{"compound": "Ti5VAl2C4", "space_group": "P-3m1", "method": "MACE-MPA-0 (machine-learned potential)", "C44 [GPa]": 98.56, "isotropic Poisson ratio (VRH)": 0.218, "longitudinal sound velocity vl (polycrystalline) [km s⁻¹]": 8.185, "transverse sound velocity vt of the polycrystalline aggregate [km s⁻¹]": 4.916, "θD from the mean sound velocity [K]": 698.2}
{"compound": "PdTa2", "space_group": "I4/mmm", "method": "BEEF-vdW", "volume [Å^3/atom]": 17.2}
{"compound": "Tl2CaI4", "space_group": "C2/m", "system": "at a pressure of 1 GPa", "method": "DFT-PBEsol", "remark": "without LO-TO splitting", "highest phonon wavenumber at q = 0 (without LO–TO splitting) [cm⁻¹]": 190}
{"compound": "CrB-type ZrSi", "system": "[010] axis strained uniaxially by -1.2%", "method": "HISS", "DOS near EF (about ±0.2 eV) [states/eV per atom]": 0.204, "ΔE vs. the undeformed cell [meV atom⁻¹]": 2.804, "tension-positive uniaxial stress [GPa]": -4.365}
{"compound": "GaMg2Ge", "space_group": "Amm2", "method": "DFT-PBEsol", "bulk modulus K [GPa]": 56}
{"compound": "Al4NP3", "space_group": "R3m", "method": "DFT-HSE06", "wavenumber of the lowest-lying optical phonon at the Brillouin zone centre (negative if imaginary) [cm⁻¹]": 87.56}
{"compound": "Pd2LaSi", "space_group": "R-3m", "system": "at the lattice parameters of LaPd2Ga", "method": "HISS", "wavenumber of the lowest-lying optical phonon at the Brillouin zone centre (negative if imaginary) [cm⁻¹]": 76.93}
{"compound": "chalcopyrite CdSiAs2", "space_group": "I-42d", "system": "-1% (100) biaxial strain", "method": "DFT-HSE06", "volume [Å^3/atom]": 23.7}
{"compound": "TlYSTe", "space_group": "R3m", "method": "DFT-HSE06", "θD from the mean sound velocity [K]": 163.3}
{"compound": "Zn3Co6Si2Ge", "space_group": "Cmmm", "system": "+1% (001) biaxial strain", "method": "DFT-r2SCAN", "largest Co–ligand distance in the first coordination shell [Å]": 2.816, "strain component in the direction normal to (001) [%]": -1.401}
{"compound": "ordered Hg0.25Mg0.75Te", "space_group": "Amm2", "system": "[001] axis strained uniaxially by -1%", "method": "DFT (LDA)", "ΔE vs. the undeformed cell [meV atom⁻¹]": 0.204, "tension-positive uniaxial stress [GPa]": -0.194}
{"compound": "ordered Sc0.25Ga0.5Al0.25N", "space_group": "P-4m2", "method": "DFT-PBEsol", "effective mass of electrons [m0]": 0.29}
{"compound": "Be4NaP3", "space_group": "R-3m", "method": "DFT-r2SCAN", "effective mass of electrons [m0]": 0.35}
{"compound": "RuTiO3", "space_group": "R-3", "method": "DFT-PBEsol", "bulk modulus K [GPa]": 247}
{"compound": "ordered In2S2Te0.5Se0.5", "space_group": "Imm2", "system": "under +4.5% shear between [010] and [001]", "method": "DFT (LDA)", "calculated lowest direct bandgap [eV]": 1.365}
{"compound": "Nb2ZrN", "space_group": "P4/nmm", "method": "DFT (LDA)", "remark": "doubtful: it includes the strain energy of another functional's geometry", "ΔEf [eV/atom]": -1.02}
{"compound": "L21 AlRu2Nb", "method": "DFT-HSE06", "ΔEf [eV/atom]": -0.94}
{"compound": "Pd3CoSi8", "space_group": "Pm-3m", "method": "AM05", "volume [Å^3/atom]": 14.7}
{"compound": "CuIrMg2N2", "space_group": "Pmmm", "method": "DFT-r2SCAN", "DOS near EF (about ±0.2 eV) [states/eV per atom]": 0.229}
{"compound": "Nb5Al3", "space_group": "Cmmm", "method": "DFT-HSE06", "wavenumber of the lowest-lying optical phonon at the Brillouin zone centre (negative if imaginary) [cm⁻¹]": 146.7}
{"compound": "ordered In0.2Ga0.2Al0.6Sb", "space_group": "R3m", "method": "DFT-PBEsol", "volume [Å^3/atom]": 30.1}
{"compound": "HgCd2STe2", "space_group": "Imm2", "method": "DFT-r2SCAN", "remark": "without LO-TO splitting", "highest phonon wavenumber at q = 0 (without LO–TO splitting) [cm⁻¹]": 233}
{"compound": "Sr2ZnBiAs", "space_group": "Cmc21", "method": "PET-OMat-S+D3(BJ) (machine-learned potential)", "remark": "without LO-TO splitting", "highest phonon wavenumber at q = 0 (without LO–TO splitting) [cm⁻¹]": 220}
{"compound": "ordered In0.5Al0.5P0.25Sb0.25As0.5", "space_group": "Pm", "method": "LDA (VWN)", "calculated lowest direct bandgap [eV]": 0.409}